{"compound": "CeRu₂Si₂", "space_group": "I4/mmm, tetragonal", "system": "-3% uniaxial strain along [100]", "method": "GGA-PBEsol", "elastic strain energy [meV per atom]": 7.010, "uniaxial tensile stress (negative in compression) [GPa]": -4.285}
{"compound": "ordered Ta₀.₅Nb₀.₅Ni₃", "space_group": "Pmm2, orthorhombic", "system": "-0.75% biaxial strain in the (100) plane", "method": "WC", "density of states within about 0.2 eV of the Fermi energy [states/eV per atom]": 0.643}